Simulation summary

[r²SCAN] Ba2Si3O8 (#4), T = 300 K: phonon frequency below which 50% of the heat is carried = 43 cm^-1, phonon frequency below which 90% of the heat is carried = 495 cm^-1
[r²SCAN] Ca4As2S (#122), T = 600 K: phonon frequency below which 50% of the heat is carried = 63 cm^-1, phonon frequency below which 90% of the heat is carried = 182 cm^-1